First-principles data

Within PBEsol, Fe₂Ni₂OsIr₇ intermetallic (Cmm2, orthorhombic) is found to have a density of states within about 0.4 eV of the Fermi level of 1.109 states/eV per atom, a spin polarisation near the Fermi level of 0.43 % and a largest spin moment on one atom of 2.455 μB. Ta₂C (tantalum carbide) (Pnma, orthorhombic) (lattice parameters set to Mo₂C values) was studied in r2SCAN, where its density of states within about 0.4 eV of the Fermi level equals 0.259 states/eV per atom. Within PBEsol, Nb₆MoMn intermetallic (Fmmm, orthorhombic) is found to have a density of states within about 0.4 eV of the Fermi level of 0.865 states/eV per atom. Within PBEsol, Sr₂Mg₂ZnAu₃Al₄ (Cm, monoclinic) (remark: doubtful) is found to have a density of states within about 0.4 eV of the Fermi level of 0.380 states/eV per atom.